[r2SCAN meta-GGA] α-quartz SiO2 [P3221], Ga on Si's site next to N on O's site, charge -1, C1 symmetry, atom: the defect's N, with 1 Si and 1 Ga as neighbours: bond angle θ(Si-N-Ga) = 126 °